Simulation summary

formula	case	functional	remark	¹⁷O quadrupolar coupling constant C_Q [MHz]	ηQ
InGaZnO4 in the amorphous state	O atom (bonded to 1 In, 2 Ga and 1 Zn; to 1 In and 2 Ga without the defect; 3.48 Å from the defect) at an O vacancy holding two H (charge +2; as one H on metal and a hydroxyl; the missing O was bonded to 1 In and 2 Ga; nearest metals Ga at 1.9 Å, Ga at 2.1 Å, In at 2.3 Å, Zn at 2.9 Å and Zn at 3.1 Å)	DFT (r2SCAN)	such values missed their lab check; a learned potential made the glass; includes a lasting rearrangement of the glass	4.21	0.15